DFT results

DFT-PBEsol gives ScInGa2O6 (P3m1, #156) ((0001) biaxial strain, ε = -0.5%) (remark: doubtful) a directionally averaged hole effective mass (harmonic mean) of 1.159 mₑ. AM05 gives SnSi5Ge6 (C2, #5) (+2% axial strain in the [010] direction) a directionally averaged hole effective mass (harmonic mean) of 0.110 mₑ, an energy difference ΔE with respect to the unstrained lattice of 2.783 meV/atom and a σ_uniaxial (tensile > 0) of 2.022 GPa. DFT-r2SCAN gives BaSrHf2O6 (Imm2) (+1.12% shear strain between [100] and [010]) (remark: doubtful) a directionally averaged hole effective mass (harmonic mean) of 2.042 mₑ. LDA+U gives LaBiCr2O6 (R3, #146) (5 GPa) (remark: doubtful) a directionally averaged hole effective mass (harmonic mean) of 2.132 mₑ.